LiTiRuSb (space group F-43m) was studied in HSE, where its calculated minimum direct band gap equals 2.126 eV.

Within GGA-PBEsol, Cd3Hg2S4Te (space group R3m) is found to have a Hill shear modulus of 15.13 GPa, a VRH Young's modulus of 41.59 GPa, a C11 of 80.70 GPa, a C12 of 44.47 GPa, a C13 of 39.81 GPa and a C33 of 88.08 GPa.

HgNi$_{7}$ (space group Fm$\bar{3}$m) was studied in r²SCAN, where its density of states within about 0.2 eV of the Fermi energy equals 1.103 states/eV per atom, its spin polarisation of the electronic states near the Fermi level equals -72.45 % and its highest spin magnetic moment among all atomic sites equals 0.830 μ_B.

Within GGA-PBEsol, Mg$_{2}$SrBa$_{2}$As$_{4}$ (space group C2/m) is found to have a Hill shear modulus of 27.25 GPa, a VRH Young's modulus of 67.60 GPa, a largest normal-mode wavenumber at the simulation cell's Brillouin-zone center of 275.8 cm⁻¹, a mixing enthalpy with respect to C2/m Ba$_{3}$Mg$_{2}$As$_{4}$ and C2/m Sr$_{3}$Mg$_{2}$As$_{4}$ of -11.27 meV per atom, a Poisson's ratio from the Hill-averaged bulk and shear moduli of 0.240 and a longitudinal wave velocity of the polycrystalline aggregate of 4.098 km/s.